* argon at the (10-11)[1-210] symmetric tilt grain boundary in hcp ruthenium, Ru-site substitution at the loosest site, GB area per solute 0.66 nm²: r2SCAN (remark: this method missed its lab check) ΔE_seg (bulk Ru substitutional reference, negative = exothermic segregation) -0.63 eV